Simulation summary

When Zn3Sn/hafnium silicate is calculated with r2SCAN (remark: a learned potential made the glass; this method failed a lab check: effective work function on HfO₂), the effective work function is 4.33 eV.
When hafnium/hafnium oxide is calculated with r2SCAN (remark: a learned potential made the glass; this method failed a lab check: effective work function on HfO₂), the effective work function is 3.45 eV.
When zirconium/hafnium silicate is calculated with r2SCAN (remark: a learned potential made the glass; this method failed a lab check: effective work function on HfO₂), the effective work function is 4.00 eV.
We ran r2SCAN on Pd3Co on amorphous ZrO2 (remark: a learned potential made the glass; this method failed a lab check: effective work function on HfO₂) and found that its effective work function is 4.80 eV.
We ran r2SCAN on AlLa/alumina (remark: a learned potential made the glass; this method failed a lab check: effective work function on HfO₂) and found that its effective work function is 3.49 eV.
When Ir3Zr on amorphous Al2O3 is calculated with r2SCAN (remark: a learned potential made the glass; this method failed a lab check: effective work function on HfO₂), the effective work function is 4.34 eV.
When Nb3Mn on amorphous Al2O3 is calculated with r2SCAN (remark: a learned potential made the glass; this method failed a lab check: effective work function on HfO₂), the effective work function is 3.66 eV.
When platinum/zirconia is calculated with r2SCAN (remark: a learned potential made the glass; this method failed a lab check: effective work function on HfO₂), the effective work function is 5.09 eV.
We ran r2SCAN on AuRe/zirconia (remark: a learned potential made the glass; this method failed a lab check: effective work function on HfO₂) and found that its effective work function is 4.49 eV.
When Nb3Pt/silica is calculated with r2SCAN (remark: a learned potential made the glass), the effective work function is 4.12 eV, the work function Φ of the detached electrode is 3.97 eV and the W_sep (unrelaxed) is 1.79 J m-2.
We ran r2SCAN on Al3Mo/zirconia (remark: a learned potential made the glass; this method failed a lab check: effective work function on HfO₂) and found that its effective work function is 3.74 eV.
When AlY/zirconia is calculated with r2SCAN (remark: a learned potential made the glass; this method failed a lab check: effective work function on HfO₂), the effective work function is 3.57 eV.
We ran r2SCAN on Al3Sb/hafnium oxide (remark: a learned potential made the glass; this method failed a lab check: effective work function on HfO₂) and found that its effective work function is 3.47 eV.
We ran r2SCAN on Cr3Hf/hafnium oxide (remark: a learned potential made the glass; this method failed a lab check: effective work function on HfO₂) and found that its effective work function is 3.72 eV.
When CaCd/zirconia is calculated with r2SCAN (remark: a learned potential made the glass; this method failed a lab check: effective work function on HfO₂), the effective work function is 3.55 eV.
We ran r2SCAN on W3Co/silica (remark: a learned potential made the glass) and found that its effective work function is 4.18 eV, its work function Φ of the detached electrode is 4.32 eV and its W_sep (unrelaxed) is 1.66 J m-2.
When Pt3Mg/hafnium oxide is calculated with r2SCAN (remark: a learned potential made the glass; this method failed a lab check: effective work function on HfO₂), the effective work function is 4.54 eV.
When Cd3Mo/hafnium oxide is calculated with r2SCAN (remark: a learned potential made the glass; this method failed a lab check: effective work function on HfO₂), the effective work function is 3.85 eV.
We ran r2SCAN on LaTa/alumina (remark: a learned potential made the glass; this method failed a lab check: effective work function on HfO₂) and found that its effective work function is 3.38 eV.
When Ir3Cr/hafnium oxide is calculated with r2SCAN (remark: a learned potential made the glass; this method failed a lab check: effective work function on HfO₂), the effective work function is 4.59 eV.
When Ir3Ca on amorphous Al2O3 is calculated with r2SCAN (remark: a learned potential made the glass; this method failed a lab check: effective work function on HfO₂), the effective work function is 3.53 eV.
We ran r2SCAN on AgPt/silica (remark: a learned potential made the glass) and found that its effective work function is 4.07 eV, its work function Φ of the detached electrode is 4.25 eV and its W_sep (unrelaxed) is 0.291 J m-2.
When InMg on amorphous ZrO2 is calculated with r2SCAN (remark: a learned potential made the glass; this method failed a lab check: effective work function on HfO₂), the effective work function is 3.54 eV.
When MgPt/alumina is calculated with r2SCAN (remark: a learned potential made the glass; this method failed a lab check: effective work function on HfO₂), the effective work function is 3.79 eV.